First-principles data

When InGaAl2P4 (R3m, no. 160) (+0.75% axial strain in the [0001] direction) is calculated with PBEsol, the cell length a is 3.925 Å, the cell length c is 77.79 Å, the mass density is 3.478 g/cm^3, the mean nearest-neighbor separation is 2.386 Å, the minimum first-shell distance around Al is 2.361 Å and the maximum first-shell bond length around aluminum is 2.392 Å.
We ran PBEsol on SiGe (P-6m2) and found that its cell length a is 3.910 Å, its cell length c is 12.83 Å, its mass density is 3.939 g/cm^3 and its mean nearest-neighbor separation is 2.386 Å.
We ran PBEsol on Mo6Cu7 (R-3m, no. 166) ((0001)-plane biaxial strain: +2%) and found that its cell length a is 4.869 Å, its cell length c is 25.35 Å, its mass density is 9.765 g/cm^3, its mean nearest-neighbor separation is 2.464 Å, its minimum first-shell distance around Mo is 2.355 Å and its maximum first-shell bond length around molybdenum is 3.054 Å.
When Sc2LuAlO6 (P-6m2, no. 187) (-3% axial strain in the [0001] direction) is calculated with PBEsol, the cell length a is 3.450 Å, the cell length c is 11.38 Å, the mass density is 5.488 g/cm^3, the mean nearest-neighbor separation is 1.995 Å, the minimum first-shell distance around Al is 1.771 Å and the maximum first-shell bond length around aluminum is 1.992 Å.